Computed values

Crystal, Symmetry, System, Method, Result
titanium gallium carbide (Ti4GaC2), "Cmcm, #63", (0 2 3) face, r²SCAN, work function 3.8 eV
CsCl-type RuGa, -, -, r²SCAN, phonon-limited resistivity at 300 K along the best direction 10.50 μΩ cm
RbSH, "P2_1/m, #11", -, r2SCAN+rVV10, shear modulus 6 GPa; Young's modulus 16 GPa
alpha-CF4, -, -, HSE06, computed least direct gap 11.79 eV
CuGeAsTe, "Pmn2_1, #31", temperature: 300, Boltzmann equation in the hybrid HSE06, "mean width of the phonons, as a share of their frequency, at 300 K by the Boltzmann equation in HSE06 1.05 %; share of the lattice thermal conductivity that is tunnelling between modes at 300 K by the Boltzmann equation in HSE06 0.84 %"
BaCo2(PO4)2, "P-3, #147", "gap: own, wavelength: 589, thickness: 500", r2SCAN+U with independent particles and r2SCAN+U's gap, spread of the onset of absorption between polarisations 0.18 eV; absorption coefficient at 589 nm 0.00 per μm; limiting solar efficiency of a film 500 nm thick 0.0 %; electronic permittivity by independent particles 2.75; Abbe number 38.3
BaCa2(AsO4)2, "R-3, #148", -, DD-RSH-CAM with spin-orbit coupling, computed band gap 8.0 eV
Pt8In2As, P4/mmm, (113) surface, r²SCAN, work function 5.0 eV